DFT results

[DFT-r2SCAN] KCdCO3H (space group P-6m2): electron effective mass = 0.37 electron masses
[TASK] Cs2N3Br (space group P4/mbm, no. 127): electron effective mass = 1.10 electron masses
[DFT-PBEsol] Mg2YTaO6 (space group R3, no. 146): electron effective mass = 1.73 electron masses
[rev-vdW-DF2] YAlCl6 (space group C2, no. 5), biaxial ε∥ = +1%, (001) plane (remark: doubtful): electron effective mass = 1.17 electron masses
[DFT-r2SCAN] InGaS3 (space group P61), +2% biaxial strain in the (0001) plane: electron effective mass = 0.26 electron masses
[DFT-PBEsol] CaZrSeO6 (space group P312), -1.6% biaxial strain in the (11-20) plane: electron effective mass = 0.54 electron masses
[vdW-DF-C09] double perovskite LiLa2TaO6, at 3 GPa: electron effective mass = 2.05 electron masses
[r2SCAN+rVV10] BaPbHf2O6 (space group Fm-3m, no. 225): electron effective mass = 0.38 electron masses
[DFT-PBEsol] InAlWO6 (space group P-31c, no. 163): electron effective mass = 0.96 electron masses
[DFT-HSE06] MgAl2Se2S2 (space group C2): electron effective mass = 0.24 electron masses
[DFT-HSE06] K2InYI6 (space group R3, no. 146): electron effective mass = 0.74 electron masses
[HSE03] MnS (space group I-4m2): electron effective mass = 0.96 electron masses
[DFT (LDA)] C2N2 (space group Pbca, no. 61), at 0.5 GPa (remark: doubtful: the cell may not be fully relaxed): electron effective mass = 2.38 electron masses
[DFT-PBEsol] AlSn2TaO6 (space group Fm-3m, no. 225), in the ScSn2TaO6 lattice: electron effective mass = 0.25 electron masses
[r2SCAN+rVV10] CS2 (space group Pbcn) (remark: doubtful): electron effective mass = 1.32 electron masses
[DFT-HSE06] CaAg2S2 (space group P-3m1), at 10 GPa: electron effective mass = 0.23 electron masses
[TASK] P4SeO7 (space group P-1), at 4 GPa: electron effective mass = 0.85 electron masses
[HSE06+D3(BJ)] C3H7NO2Te (space group P212121, no. 19): electron effective mass = 2.68 electron masses
[DFT-r2SCAN] Sn2ZrO4 (space group P42/mbc): electron effective mass = 0.46 electron masses
[mBJ] MgHgSn2O6 (space group R3, no. 146): electron effective mass = 0.32 electron masses
[DFT (LDA)] C9H14Cl6N2O4 (space group P21): electron effective mass = 3.57 electron masses
[BEEF-vdW] scheelite LuNbO4 (space group I41/a, no. 88): electron effective mass = 2.18 electron masses
[DFT-PBEsol] SrCaAl2O5 (space group Cm, no. 8): electron effective mass = 0.44 electron masses
[optB86b-vdW] C2H6N10O2 (space group P-1, no. 2), biaxial ε∥ = +1%, (001) plane (remark: doubtful): electron effective mass = 3.68 electron masses